[HSE06] PaBiBa2O6 (space group R-3): calculated smallest direct gap = 4.14 eV
[r²SCAN+U] Fe4Sr4O11 (space group C2/m): calculated smallest direct gap = 1.12 eV
[HSE06] TaOI2 (space group C2/m): calculated smallest direct gap = 1.86 eV
[HSE06] layered perovskite TiLaNaO4: calculated smallest direct gap = 4.37 eV, ρ = 4.93 g/cm^3